Calculated properties

SrBi$_2$O$_4$ (space group C2/m, No. 12) by HSE06+D3(BJ) -> calculated smallest direct gap 3.861 eV
LiBiOSe (space group P4/nmm) by M06 -> calculated smallest direct gap 3.074 eV
BiInSb$_2$S$_6$ (space group Cm, No. 8), at 8 GPa by RS-DDH+SOC -> calculated smallest direct gap 0.651 eV
ZnO (space group F-43m), +1.6% biaxial strain in the (110) plane, other dimensions held by DFT-PBEsol -> calculated smallest direct gap 0.549 eV; vs measured: unstrained ZnO (zinc blende, F-43m): band gap = 3.27 eV